Formula, System, Functional, Remark, Atoms-in-molecules (AIM) charge of the reacting Cu atom at the transition state [e], Atoms-in-molecules (AIM) charge of the reacting Hf atom at the transition state [e], Atoms-in-molecules (AIM) charge of the reacting N atom at the transition state [e]
pristine Cu(111), "reaction Hf(NEtMe)4 → Hf(NEtMe)3* + NEtMe* (Hf(NEtMe)4 = tetrakis(ethylmethylamido)hafnium) at a full inhibitor layer of 3-hexyne (bound by hexyne → C6H9* + ½ H2; 2.7 per nm²), less one molecule per cell,, 1.48 nm² supercell", r²SCAN+rVV10, "the inhibitors move aside, over an unknown barrier", 0.22, 2.35, -1.08